Computed values

crystal; space group; system; functional; remark; substitution energy E_sub [eV]
MgLaRhSi2; I-4m2; Al substituting for Si, 1 in 10; MACE-MPA-0 (machine-learned potential); -; 0.65
AcBi2KLi2; P-3m1; zinc dopant on a lithium site (ZnLi), 1/8 substitution; r²SCAN; -; 1.24
spinel ZnGa2O4; Fd-3m; Na substituting for Zn, 1 in 8; r²SCAN; -; 2.45
Au3CuGa4Sr2; C222; tin dopant on a gallium site (SnGa) (site 1 of 3), 1/12 substitution; GGA-PBEsol; -; 0.07
B2 AlNi; -; tungsten dopant on a nickel site (WNi), 1/16 substitution; SOGGA; -; 2.61
InSb3Sn2; I4/mmm; selenium dopant on an antimony site (SeSb) (next to 1 In and 5 Sn), 1/15 substitution; r²SCAN; -; -0.82
C2SnZr3 MAX phase; -; molybdenum dopant on a zirconium site (MoZr) (3-fold site), 1/18 substitution; GGA-PBEsol; doubtful; 1.94
BiO4Ta; P-1; gallium dopant on a bismuth site (GaBi) (site 1 of 2), 1/4 substitution; GGA-PBEsol; -; -0.53
Ag2Br3Cs; Cmcm; chlorine dopant on a bromine site (ClBr) (4-fold site), 1/12 substitution; GGA-PBEsol; -; -0.05
Al3Sc2Zn; R-3m; niobium dopant on a scandium site (NbSc), 1/8 substitution; BEEF-vdW; -; 0.57
InAlSb2; R3m; Cd substituting for Al, 1 in 7; GGA-PBEsol; -; 0.50
CoCrMn2; Fm-3m; nickel dopant on a cobalt site (NiCo), 1/8 substitution; GGA-PBEsol; doubtful; 0.22
2H-GaP; -; iridium dopant on a gallium site (IrGa), 1/18 substitution; BLYP; doubtful: it includes the strain energy of another functional's geometry; 1.61
D0c AlPt3; -; tungsten dopant on a platinum site (WPt) (site 1 of 2), 1/24 substitution; DFT-LDA; doubtful: it includes the strain energy of another functional's geometry; 1.31
TiRuAl2; F-43m; Zr substituting for Ti, 1 in 16; LAK; doubtful: it includes the strain energy of another functional's geometry; 0.42
Ba2Cu4GeSb3; C222; lead dopant on an antimony site (PbSb) (4-fold site), 1/9 substitution; PET-OMat-S (machine-learned potential); -; 0.67